First-principles data

| Crystal | Space group | Case | Functional | Remark | Substitution energy [eV] |
|---|---|---|---|---|---|
| 4H-SiC | P63mc | P substituting for Si (site 2 of 2), 1 in 16 | DFT-PBE | - | 2.02 |
| ordered HfS₀.₅SeTe₀.₅ | P3m1, #156 | arsenic-for-tellurium substitution (As_Te), 1/4 substitution | optB88-vdW | - | 0.82 |
| TiSn₂Se₆ | P-3m1, #164 | bismuth-for-tin substitution (Bi_Sn), 1/8 substitution | PBE+D3(BJ) | - | 0.96 |
| Sc3AlN4 | Pm-3m | S substituting for N (next to 6 Sc), 1 in 16 | DFT-PBE | - | 2.06 |
| CdZn₂In₂O₆ | R3m, #160 | magnesium-for-zinc substitution (Mg_Zn) (site 1 of 2), 1/8 substitution | PET-OMat-S (machine-learned potential) | - | -2.52 |
| ordered HfSe₀.₇₅Te₁.₂₅ | P3m1, #156 | antimony-for-tellurium substitution (Sb_Te) (site 1 of 5), 1/15 substitution | PBE+D3(BJ) | - | 1.31 |
| ordered Mg₀.₅Zn₀.₅Se | P3m1, #156 | phosphorus-for-selenium substitution (P_Se) (next to 1 Mg and 3 Zn), -0.8% biaxial strain in the (0001) plane, 1/18 doping | DFT-r2SCAN | doubtful: it includes the strain energy of another functional's geometry | 2.57 |
| ordered Ga₀.₅Al₀.₅P | Pmc2₁, #26 | carbon-for-phosphorus substitution (C_P) (site 1 of 2), 1/16 substitution | PET-OMat-S (machine-learned potential) | - | 2.14 |
| Si8C7Ge | Pm | B substituting for Si (site 1 of 8), 1 in 16 | PET-OMAD-S (machine-learned potential) | - | 1.60 |
| ordered Ge₂.₅Si₀.₅N₄ | R-3m, #166 | boron-for-germanium substitution (B_Ge) (4-fold site), 1/10 substitution | SCAN | doubtful: it includes the strain energy of another functional's geometry | 2.05 |
| Nb2WCN2 | P3m1 | Se substituting for C, 1 in 4 | PET-MAD-S 1.6 (machine-learned potential) | - | 3.48 |
| CdSnSi₂O₇ | C2, #5 | bismuth-for-silicon substitution (Bi_Si), 1/6 substitution | DFT (LDA) | doubtful: it includes the strain energy of another functional's geometry | 7.74 |
| ordered PbSn₂S₁.₅Se₁.₅ | Pm, #6 | phosphorus-for-selenium substitution (P_Se) (site 1 of 3), 1/6 substitution | PET-OMAD-S (machine-learned potential) | - | 1.03 |
| chalcopyrite CuInSe₂ | - | tin-for-indium substitution (Sn_In), 1/8 substitution | DFT-PBE | - | 0.87 |
| WSTe | P-3m1, #164 | arsenic-for-tellurium substitution (As_Te), at a (0001) biaxial strain of -2.25% (ordered structure's axes), site fraction 1/8 | PBE+D3(BJ) | - | 0.15 |
| ZrSi₂ | Fddd, #70 | gallium-for-silicon substitution (Ga_Si), 1/24 substitution | DFT-PBE | - | 0.46 |